Computed values

r²SCAN gives monoclinic Mg6PtAg3 (P21/m) a cell volume per atom of 18.0 Å3/atom.
r²SCAN+U shifted to the HSE06 gap gives tetragonal perovskite PbVO3 a static refractive index n(0) of 2.24, an electronic contribution to the dielectric constant of 5.02, an index of refraction n for 589 nm light of 2.32, a birefringence in the long-wavelength limit of 0.141, a birefringence at a wavelength of 589 nm of 0.151 and an Abbe coefficient of 22.
r²SCAN+rVV10 gives Sr2Mg2Sb3 (C2/m) an electron band mass of 0.50 m_e.
r²SCAN gives Ta3W (Pm-3n) a N(E_F) including spin-orbit coupling of 1.25 per eV per atom and a cohesion energy calculated with SO coupling of 7.52 eV per atom.